Computed values

According to MACE-MPA-0 (machine-learned potential), HfTa$_{2}$WC$_{4}$ in R3m has a bulk modulus of 361 GPa. At the MACE-MPA-0 (machine-learned potential) level, NbTi$_{2}$MoC$_{4}$ in Cmm2 shows an arithmetic mean of the Voigt and Reuss shear moduli of 69.58 GPa and an aggregate Young's modulus Y (VRH) of 194.1 GPa. At the AM05 level, rock-salt tin monophosphide shows a bulk modulus of 79 GPa. At the PBEsol level, Li$_{2}$TaNbO$_{6}$ in C2 (remark: doubtful: it includes the strain energy of another functional's geometry) shows a formation energy of -2.65 eV atom⁻¹. At the PBEsol level, Zn$_{3}$SSe$_{2}$ in I$\bar{4}$m2 (uniaxial strain ε = -3% along [001]) shows an average lateral strain of 1.162 %. According to MACE-MPA-0 (machine-learned potential), CdZnGeO$_{4}$ in Imma has a formation energy of -1.56 eV atom⁻¹. According to PBE, MgZn$_{3}$S$_{2}$Te$_{2}$ in P3m1 (remark: without LO-TO splitting) has a highest phonon wavenumber at q = 0 (without LO–TO splitting) of 336 1/cm. According to PBE, NiAu in C2/m (-1% (100) biaxial strain) has a magnetization M of 0.24 μ_B/atom. At the PBE level, TlHgCl$_{3}$ in Pm$\bar{3}$m shows a Poisson's ratio (Hill) of 0.368, an aggregate compressional wave velocity V$_{P}$ of 2.721 km/s, a polycrystalline transverse sound velocity of 1.244 km/s and a Debye temperature (elastic) of 133.8 K. At the PBE level, YGa$_{2}$N$_{3}$ in P3m1 shows an ε$_{s}$ of 13.6. According to PBEsol, La3NbO7 in Cmcm (-2.4% uniaxial strain along [100]) has a m$_{h}$* (harmonic average over directions) of 2.325 mₑ. According to MACE-MPA-0 (machine-learned potential), B2 rhodium aluminide in Pm$\bar{3}$m (remark: without LO-TO splitting) has a highest phonon wavenumber at q = 0 (without LO–TO splitting) of 262 1/cm.